CaGaP (Pnma) was studied in DFT-r2SCAN, where its interband ε2 at 0.5 eV equals 19, its interband ε2 at 0.75 eV equals 11, its interband ε2 at 1 eV equals 5.2, its interband ε2 at 1.25 eV equals 3.7, its interband ε2 at 1.5 eV equals 3.3 and its interband ε2 at 2 eV equals 6.6. BaHfSi2O7 (C2) was studied in DFT-r2SCAN, where its bulk modulus B equals 131 GPa. Within DFT-r2SCAN, TiNb3Fe8 (R3m) is found to have a K0 of 164 GPa. Within DFT-r2SCAN, Mg3In4 (Cmmm) is found to have a K0 of 46 GPa. RhSi (Pnma) was studied in DFT-r2SCAN, where its interband ε2 at 3 eV equals 19 and its interband ε2 at 5 eV equals 11. Within DFT-r2SCAN, Cu3InS4 (Pmn21) is found to have a R at λ = 450 nm of 15 %, a R at λ = 550 nm of 10 %, a R at λ = 633 nm of 4 % and a R at λ = 650 nm of 4 %. C4H2Cl2N2 (P21/c) was studied in r2SCAN+rVV10, where its n(Cl 3p) per atom summed over filled states equals 5.0 and its centre of gravity of the occupied Cl 3p states with respect to the top of the valence band equals -2.47 eV. La2PdAg (P21/m) was studied in DFT-r2SCAN, where its spectral extent of optical hyperbolicity equals 0.00 eV and its mean interband ε″ (800–2500 nm) equals 30.